First-principles data

[ωB97M-V/SMD//B3LYP-D4] Si–H bond breaking by F⁻ attack on Si(GeH3)(SiH3)(OH)-H in water (cluster model for SiGe), with 3 extra explicit water molecules and 1 M etchant, via an associative route (remark: this method missed its lab check): gas-phase electronic component of the free-energy barrier at 25 °C = -36.6 kJ/mol, continuum solvation contribution to ΔG‡ at 25 °C = 73.1 kJ/mol, zero-point energy contribution to the Gibbs free energy of activation at 25 °C = -10.1 kJ/mol, thermal enthalpy term ΔH‡_therm of the Gibbs energy of activation at 25 °C = -2.9 kJ/mol, ΔG‡ − ΔH‡ at 25 °C (entropic term, −TΔS‡) = 60.3 kJ/mol
[B2GP-PLYP-D3(BJ)//ωB97X-D3(BJ)] gaseous CoO(OH)⁺, quartet, cation of: hydroxooxocobalt (remark: a ground state's spin is unsure): electronic energy of the sextet state with respect to the quartet state = 0.03 eV
[r2SCAN+rVV10] perovskite BaZrO3, (110) film at -2% biaxial strain, space group Imma (remark: not checked against measurements): E(strained) − E(stress-free) = 57.2 meV per formula unit, average biaxial stress (+ tensile, − compressive) = -6.4 GPa
[PBEsol + Landauer transport] the fcc Cu(111) / 7 atomic planes of N-terminated WC-type TaN(0001) / fcc Cu(111) junction, listed from the bottom up, matched at 4:3:4 surface cells, strained by up to 0.4%, each crystal's close-packed rows turned from the last one's by 30° then 30°, the two leads twinned (remark: the same calculation in r2SCAN missed its lab check on sharp joins of pure metals; an idealized interface): resistance-area product = 4.98 fΩ m², mean reflection coefficient for electrons = 84.8 %, Landauer G/A = 0.1703 ×10¹⁵ S/m²
[r2SCAN+rVV10//rev-vdW-DF2] H-transfer step from adsorbed CH2C(CH)O to the Ru(10-15) surface, CH2C(CH)O* → CHC(CH)O* + H* (remark: not checked against measurements): ΔrE for separately adsorbed species = -0.01 eV
[r2SCAN meta-GGA] an As dangling bond (backed by one Al, one Ga and one In) near the interface of Al2O3 on As-terminated In0.5Ga0.5As(001), 1.0 Å into the In0.5Ga0.5As from interface 2, the lower As-terminated (001) face of In0.5Ga0.5As against Al2O3, total charge 0, reaction: As-H + H2O → As-OH + H2 (remark: one path at one site in one model; an end point may not be fully relaxed; more than one step, with one saddle converged; not checked against measurements): energy at the top of the reaction barrier, taking the isolated uncharged passivated site plus H2O in vacuum as zero = 0.94 eV
[PBE0-D3(BJ)//ωB97X-D3(BJ)] initial complex of TaCl5 with AlH(CH3)2 on the gas-phase ligand-exchange pathway to TaHCl4 + Al(CH3)2Cl, singlet state (remark: not checked against measurements): relative enthalpy at 298 K (vs. separated reactants) = -78.3 kJ/mol
[LAK on r2SCAN geometries] reduced-density amorphous InGaZnO4 (ρ = 5.24 g cm⁻³), H atom (of a hydroxyl; nearest O at 0.969 and 2.35 Å; its O has In at 2.12 Å (which has 5 O), In at 2.19 Å (6 O)) at an O vacancy holding two H (charge +2; as one H on metal and a hydroxyl; the missing O was bonded to 2 In and 1 Ga; nearest metals Ga at 1.8 Å, In at 2.3 Å, In at 2.4 Å, Ga at 3.2 Å and In at 3.4 Å) (remark: such values missed their lab check, which had only other elements; a learned potential made the glass): ²H C_Q = 0.291 MHz, EFG asymmetry parameter η = 0.07
[r2SCAN+rVV10] hydrogenated amorphous silicon carbonitride (SiCN:H) with 39% H (modelled as Si36N22C28H54), reaction Si-C + H2 → Si-H + H-C of one molecule with one Si-C bond, at one 1.92 Å bond picked as typical, with the attacked Si bonded to 2 N and 2 C, and the leaving C to 4 Si at angles of 98°, 106° and 108° to the bond (remark: the glass is a bond-switching model): change in zero-point energy on forming the prereaction complex from the gas-phase molecule and the empty glass = 0.04 eV, ZPE correction to the reaction energy (from the gas-phase molecule and pristine glass) = 0.28 eV
[r2SCAN+rVV10] 4H-SiC(0001), with one H on each top Si atom, C atom (in C3H9Si; bonded to 3 H and Si; one of 3 alike) of the adsorbed product of the step Si-H* + SiMe3(NMe2) → Si-SiMe3* + HNMe2, coverage 1.02 per nm² (remark: the product may have lower forms): d_min(C–H) = 1.09 Å, longest C-H bond distance = 1.10 Å, internuclear distance of the carbon-silicon bond = 1.88 Å, z − z(top heavy atom of the adsorbate-free surface) = 3.4 Å
[r2SCAN meta-GGA] β-Ga2O3 (C2/m) with Ti on 2.5% of the Ga sites (9.5×10²⁰ cm⁻³), periodic array of neutral dopants, site beside 6 O, at the undoped r2SCAN lattice, site symmetry m (remark: not checked against measurements): mean Ti nearest-neighbour bond length = 2.044 Å, shortest bond length around Ti = 1.955 Å, longest bond distance from Ti to its first coordination shell = 2.134 Å, deviation of the titanium position from the ideal site = 0.02 Å, spin magnetic moment per dopant atom = 0.93 μB, mean bond distance between the atom to be replaced and its first neighbours in the perfect host crystal = 1.998 Å
[r2SCAN meta-GGA] Al [No. 225], under (111)[1-10] shear, all other stress components relaxed: E_strain at shear strain γ = 1.4% = 0.4 meV atom⁻¹, E_strain at shear strain γ = 3.5% = 2.5 meV atom⁻¹, E_strain at shear strain γ = 7% = 9.8 meV atom⁻¹, E_strain at shear strain γ = 10.5% = 21.3 meV atom⁻¹, E_strain at shear strain γ = 14% = 35.5 meV atom⁻¹
[HSE06-D3(BJ)//r2SCAN+rVV10 with a ωB97M-V cluster correction] NH2/NH-terminated β-Si3N4(0001) (6.0 NH2/nm², 6.0 NH/nm²), etch step (*N)ZrF3 + HF(g) → *NH + ZrF4(g) (HF breaking the last Zr-N back bond; once the site has reacted with 2 HF; Zr in place of the reacting Si atom; the site also has a dative bond to *NH2), cell area 1.50 nm² (remark: not checked against measurements; a lower adsorbed state, with the proton already passed, may exist): reactant adsorption energy (negative if bound) = -0.64 eV
[B2GP-PLYP-D3(BJ)//ωB97X-D3(BJ)] gas-phase dissociative ionization e⁻ + SnEt3 → SnEt2⁺ + C2H5 + 2 e⁻ (remark: not checked against measurements): thermochemical threshold at 0 K = 8.82 eV
[r2SCAN meta-GGA] amorphous 1:3:6 indium-gallium-zinc oxide, 13 non-hydroxyl O atoms (those within 4 Å of the defect) at interstitial H (charge +1; as a hydroxyl; nearest metals Ga at 2.4 Å, Zn at 2.4 Å, Zn at 2.6 Å, Ga at 3.2 Å and Zn at 3.4 Å) (remark: not checked against measurements; a learned potential made the glass; without the cell's charged background, about 0.2 eV higher per unit of positive charge): mean O 1s binding energy shift in the initial-state approximation, relative to the same atoms without the defect = 0.13 eV
[HSE06 on r2SCAN geometries] a-InZnO (In:Zn = 1:1), Zn atom (bonded to 4 O; 3.52 Å from the defect) at an O vacancy holding one H (charge +1; as H on metal; the missing O was bonded to 1 In and 3 Zn; nearest metals Zn at 1.7 Å, In at 2.2 Å, Zn at 2.4 Å, Zn at 2.5 Å and In at 3.3 Å) (remark: such values missed their lab check; a learned potential made the glass): zinc-67 quadrupolar coupling C_Q = 22.1 MHz
[DFT-LDA] Gd-doped zinc-blende Al0.83Sc0.17N (16.7% of cations replaced), unstressed, disorder represented by a single Al32Sc8Gd8N48 quasirandom cell (remark: the same calculation in HSE06 missed its lab check; 4f levels left out): theoretical E_gap (counting any defect levels) = 2.56 eV
[RPBE//rev-vdW-DF2] reaction Co(acac)2(g) + 2 SiH2I2(g) → CoSi2(s) + 3 C2H2(g) + 4 CO(g) + 6 H2(g) + 2 I2(g), acac: acetylacetonate (remark: this method missed its lab check, putting depositions too far uphill): ZPE-uncorrected reaction energy (electronic energies only) = 12.77 eV, reaction free energy ΔG(T = 200 °C, pi = 1 bar for each gas) = 3.35 eV, reaction free energy ΔG(T = 300 °C, pi = 1 bar for each gas) = 1.69 eV, reaction free energy ΔG(T = 400 °C, pi = 1 bar for each gas) = 0.03 eV
[DFT (PBEsol)] the asymmetric 70° grain boundary (1 -1 0)/(5 -1 -12) in C11b WSi2 (remark: not checked against measurements): GB energy = 1.75 J/m²
[B2GP-PLYP-D3(BJ)//ωB97X-D3(BJ)] reaction GaCl2(OH)(g) + e⁻ → GaCl(OH)⁻(g) + Cl(g) (remark: not checked against measurements): thermochemical threshold at 0 K = 1.54 eV
[r2SCAN + Boltzmann transport with a constant mean free path] D022 NbPd3, DFT-r2SCAN optimised crystal structure (remark: not checked against measurements): orbital magnetoresistance with the field perpendicular to the current (three-axis average, field × mean free path = 100 T nm) = 0.40 %, orbital magnetoresistance with the field perpendicular to the current (three-axis average, field × mean free path = 1000 T nm) = 23 %, orbital contribution to the longitudinal magnetoresistance at Bλ = 100 T nm, averaged over x, y and z = 0.19 %, orbital contribution to the longitudinal magnetoresistance at Bλ = 1000 T nm, averaged over x, y and z = 12 %
[ωB97M-V//ωB97X-D3(BJ)] gaseous Y(OH)3, name: trihydroxoyttrium (remark: not checked against measurements): vertical ionization potential = 10.56 eV, adiabatic ionization energy (AIE) = 9.70 eV
[HSE06 hybrid DFT] chlorine substituting for oxygen in amorphous indium zinc oxide with In:Zn = 1:5, on the site of a host O formerly bound to Zn (1.94 Å), Zn (1.94 Å), Zn (2.03 Å) and Zn (2.14 Å) (remark: a learned potential made the glass; not checked against measurements; one site in one model; includes a lasting rearrangement of the glass): (1+/1−) defect level below the bottom of the conduction band = -1.27 eV
[DLPNO-CCSD(T)/CBS//B3LYP-D4 plus ωB97M-V/SMD solvation] aqueous reaction H3PO4 + Ga(OH)2(OGaF(OH)(H2O))(H2O) → P(O)(OH)2(OGaF(OH)(H2O)) + Ga(OH)3(H2O), undissociated solutes at 1 mol L⁻¹ in pure water, no explicit solvent molecules (remark: checked against only a few measurements): reaction Gibbs energy ΔrG at 25 °C = -0.5 kJ/mol
[PBE0-D3(BJ)] gaseous BiH2Et: interatomic distance between the central bismuth atom and the hydrogen atom of the ligand = 1.790 Å, interatomic distance between the central bismuth atom and the carbon atom of the ligand = 2.263 Å, intrinsic atomic orbital charge on the central Bi = 0.41 e, QTAIM charge on the central Bi = 0.85 e
[LAK + Boltzmann transport] Si-terminated MnP-type NiSi(001) under a thin melt-quenched Al2O3 layer, overlayer: 49 atoms/nm², samples averaged: 2, as-cut height of top layer over next (Ni) layer: 0.59 Å, surface cell: 103 Å² (remark: the same calculation in r2SCAN missed its lab check on pure metals; a learned potential made the layer; the bare face reconstructs in this cell): diffusivity of surface scattering, 1 - p (0 if perfectly specular) = 0.712, dρ/d(1/t) per surface in the thick-film limit, averaged over transport directions = 12.77 μΩ cm nm, surface-scattering contribution to the resistivity–thickness product per surface, thick-film limit, current along [010] = 19.21 μΩ cm nm, surface-scattering contribution to the resistivity–thickness product per surface, thick-film limit, current along [100] = 6.41 μΩ cm nm
[r2SCAN+rVV10] TiN(100) (clean surface), (benzene)(1,3-cyclohexadiene)ruthenium adsorbed on a full inhibitor layer of acetylacetone (enol) (bound by Hacac → C5H7O2* + ½ H2; 3.4 per nm²), surface cell area 1.78 nm² (remark: not checked against measurements; its electronic state is in doubt): adsorption energy of the intact molecule, negative when bound = -0.61 eV
[DFT (PBEsol)] clean Si(001)-(2×1) surface, band of the antisymmetric Sn-H stretch of SnH3 bonded to Si (one mode per cell) at the reacting site after the step SnH4(g) → SnH3* + H* (at the two atoms of one dimer (bare Si and bare Si)), 2.4 nm² surface cell (remark: not checked against measurements; the product may have lower forms; rough, from few k-points): integrated IR absorption intensity per cell, summed over both in-plane polarisations = 240 km/mol
[ωB97X-D3(BJ)] product complex for the gas-phase silylation reaction RhCl(CO)2 + Si2H6 → Rh(SiH3)(CO)2 + SiH3Cl, singlet state: entropy relative to the separated reactants at 298 K and 1 bar = -161.2 J/(mol K), d(Rh–Si) of the additional bond between the reactants = 2.32 Å, order of the additional rhodium-silicon bond between the two reacting species from Mayer analysis = 0.85, d(Rh–H) of the additional bond between the reactants = 1.67 Å, order of the additional rhodium-hydrogen bond between the two reacting species from Mayer analysis = 0.55, net Hirshfeld charge on the first reactant moiety = 0.11 e
[r2SCAN+rVV10] one Zr atom on free-standing monolayer 1H-MoS2 with O in place of one S of the upper face, where it lands from below: q_Bader(Zr) = 1.37 e, Hirshfeld-partitioned spin magnetization on Zr = 1.68 μB, total magnetisation = 4 μB, nearest-neighbor Zr–S distance = 2.42 Å, nearest-neighbor Zr–Mo distance = 3.13 Å
[LAK ΔSCF on r2SCAN geometries] amorphous 4:1:1 indium-gallium-zinc oxide, In atom (neighbours O at 2.08, 2.08, 2.10, 2.12 and 2.19 Å; nearest metal Ga at 3.01 Å; 2.25 Å from the defect) at an O vacancy (charge +2; the missing O was bonded to 3 In and 1 Zn; nearest metals In at 2.3 Å, In at 2.4 Å, In at 2.4 Å, Zn at 2.7 Å and Ga at 3.6 Å) (remark: not checked against measurements; a learned potential made the glass; includes a lasting rearrangement of the glass; without the cell's charged background, about 0.2 eV higher per unit of positive charge): In 3d core-level shift (CLS) from the mean In binding energy in the pristine film = -0.03 eV
[r2SCAN+rVV10] lanthanum-doped wurtzite GaN (16.7% of cation sites), (0001) film, +3% epitaxial strain, one Ga40La8N48 SQS supercell (remark: not checked against measurements): thickness-mode electromechanical coupling coefficient kt² = 4.5 %